Calculated properties

Q: What does optB88-vdW give for the (100) surface plane of Au2Cu5Pd4 (C2/m) (d_slab = 6.4 Å) (remark: doubtful)?
A: The electron work function is 5.0 eV.

Q: What does PBEsol give for the (11-20) surface plane of AsAuHLa (P3m1) (d_slab = 13.0 Å) (remark: doubtful: the gap is so narrow that the bands may be crossed or inverted)?
A: The calculated minimum direct band gap is 0.546 eV.

Task: estimate the OFR2 result for a neutral Hf vacancy (site 1 of 3) in Hf5Te8 (C2/m) (26-atom cell).
Answer: electronic DOS in a window of about ±0.4 eV centered on the Fermi energy 0.388 states/eV per atom

Task: estimate the r2SCAN result for the (10-10) surface plane of SnV (P6/mmm) (d_slab = 12.5 Å).
Answer: electronic DOS in a window of about ±0.2 eV centered on the Fermi energy 0.650 states/eV per atom

Q: What does r2SCAN give for a neutral I vacancy in Cs2TeI6 (Fm-3m) (36-atom cell)?
A: The average displacement of first-nearest-neighbor atoms away from the defect site is -0.167 angstrom and the maximum host-atom displacement is 0.182 angstrom.

Task: estimate the LDA result for Mg8S6TeSe (I-42m).
Answer: electron band mass 0.25 m₀

Q: What does r2SCAN give for Pd7Pt5 (Cm)?
A: The electronic DOS in a window of about ±0.4 eV centered on the Fermi energy is 1.563 states/eV per atom.

Q: What does r2SCAN+D3(BJ)+SOC give for the (100) surface of Zr4RhGa (I422) (13.3 Å film)?
A: The electronic DOS in a window of about ±0.2 eV centered on the Fermi energy is 0.929 states/eV per atom.

Task: estimate the r2SCAN result for a (100) film of MgLaIrGe2 (about 12 Å thick).
Answer: electron work function 3.7 eV

Q: What does HISS give for neutral cadmium on the zinc site (Cd_{Zn}) (site 5 of 5) in ordered Cd0.375Zn0.625Te (R3m) (calculated in a cell of 48 atoms)?
A: The calculated widest DOS gap near the Fermi level E_F is 2.005 eV and the calculated HOMO-LUMO gap is 2.005 eV.

Q: What does r2SCAN give for Pd2Yb (Fd-3m) (remark: doubtful: two programs disagree under PBEsol)?
A: The ΔE_f is -0.9 eV/atom.

Q: What does PET-OMat-S (machine-learned potential) give for Hf (Im-3m)?
A: The elastic constant C11 is 71.05 GPa, the elastic constant C12 is 94.12 GPa and the elastic constant C44 is 48.98 GPa.

Q: What does optB88-vdW give for Pt7AlGe2 (I4/mmm)?
A: The electronic DOS in a window of about ±0.4 eV centered on the Fermi energy is 0.426 states/eV per atom.

Task: estimate the r2SCAN result for InMg3Rh3 (R-3m).
Answer: electronic DOS in a window of about ±0.4 eV centered on the Fermi energy 0.282 states/eV per atom

Q: What does HSE06 give for neutral iron on the manganese site (Fe_{Mn}) in B2FeMn (Amm2) (24-atom supercell, elemental reference states) (remark: doubtful: it includes the strain energy of another functional's geometry)?
A: The formation energy E_f is 0.0 eV.

Q: What does optPBE-vdW give for the (11-20) surface plane of AsAuN2V4 (P-6m2) (d_slab = 7.5 Å) (remark: doubtful: it includes the strain energy of another functional's geometry)?
A: The surface energy σ is 1.8 J m-2.

Task: estimate the LDA result for the (010) surface of Ge5Si (P21/m) (4.0 Å film, hydrogen-capped).
Answer: calculated band-gap energy 1.9 eV

Task: estimate the B1WC result for I6KLaNa2 (R3).
Answer: calculated band-gap energy 4.7 eV

Q: What does r2SCAN give for the (100) surface plane of Rh2Si (Pnma) (d_slab = 10.7 Å)?
A: The surface energy σ is 2.3 J m-2.

Q: What does LDA give for a silicon substitutional on titanium (Si_{Ti}) in delta′-dititanium nitride (on 1 of 20 sublattice sites)?
A: The electronic DOS in a window of about ±0.4 eV centered on the Fermi energy is 0.504 states/eV per atom.

Q: What does PBEsol give for the (101) surface plane of CrIr (P4/mmm) (d_slab = 8.6 Å) (remark: doubtful: the cells may be in different spin or electronic states, so their differences needn't come from the stated change)?
A: The ⟨d_NN⟩ is 2.455 angstrom, the slab thickness between the outermost nuclei is 6.346 angstrom and the minimum distance between any two atoms is 2.414 angstrom.

Q: What does PBEsol give for an oxygen substitutional on sulfur (O_{S}) (3-fold site) in AlS8V4 (F-43m) (with 3.12% oxygen)?
A: The electronic DOS in a window of about ±0.4 eV centered on the Fermi energy is 0.607 states/eV per atom, the DOS spin polarization near E_F is 4.33 %, the total spin magnetic moment of the cell is 2.338 Bohr magnetons and the largest local spin magnetic moment μ_spin is 0.245 Bohr magnetons.

Q: What does PET-OMat-S (machine-learned potential) give for Y8C4Bi (C2/m)?
A: The Voigt–Reuss–Hill shear modulus is 32.30 GPa, the polycrystalline Young's modulus (Hill) is 84.37 GPa, the Poisson's ratio (Hill) is 0.306, the longitudinal wave velocity of the polycrystalline aggregate is 4.553 km/s, the transverse acoustic velocity v_T in polycrystalline form is 2.407 km/s and the Debye temperature Θ_D from the average sound velocity is 285.1 K.

Q: What does r2SCAN give for a sulfur substitutional on oxygen (S_{O}) in AgCNO (R-3) (on 1 of 6 sublattice sites)?
A: The substitutional energy is 0.7 eV.